First-principles data

We ran GGA-PBEsol on orthorhombic Co₃Pd₂Ge₂Si₃ [Cmmm] (at 8 GPa) and found that its a-axis length is 3.928 Å, its b lattice parameter is 22.66 Å, its lattice parameter c is 2.706 Å, its density ρ is 8.535 g/cm3, its average nearest-neighbor distance is 2.414 Å and its d_min(Ge–first shell) is 2.391 Å.
When orthorhombic LuAlHfO₅ [Amm2] is calculated with r²SCAN, the a-axis length is 10.44 Å, the b lattice parameter is 3.850 Å, the lattice parameter c is 10.33 Å, the density ρ is 7.368 g/cm3, the average nearest-neighbor distance is 1.977 Å and the d_min(O–first shell) is 1.846 Å.